Calculated properties

## thortveitite-type In2Ge2O7 (C2/m), Cu substituting for Ge, 1 in 6
MS-B86bl results
remark: doubtful: it includes the strain energy of another functional's geometry
ΔE$_{sub}$: 6.24 eV